Computed values

Q: What does hybrid DFT (HSE06) give for an O vacancy with added 2 F near the interface of amorphous HfO2 on amorphous InGa3Zn2O8 (0.7 Å into the amorphous InGa3Zn2O8 from interface 1) (remark: one site in one model; a nearby site is lower; a lower state of another sort isn't counted; a lower structure may be missing; not checked against measurements)?
A: The binding energy relative to 2 separated F interstitials 5.4 Å deep in amorphous InGa<sub>3</sub>Zn<sub>2</sub>O<sub>8</sub> (positive for binding), with the Fermi level at the a-InGa<sub>3</sub>Zn<sub>2</sub>O<sub>8</sub> VBM is -4.84 eV, the F binding energy, positive when bound, referenced to 2 separate F_i 5.4 Å into a-InGa<sub>3</sub>Zn<sub>2</sub>O<sub>8</sub>, E<sub>F</sub> at mid-gap of a-InGa<sub>3</sub>Zn<sub>2</sub>O<sub>8</sub> is 0.88 eV and the E<sub>b</sub> (positive = bound) vs. 2 isolated interstitial F atoms 5.4 Å into a-InGa<sub>3</sub>Zn<sub>2</sub>O<sub>8</sub>, E<sub>F</sub> at the CBM of a-InGa<sub>3</sub>Zn<sub>2</sub>O<sub>8</sub> is 1.96 eV.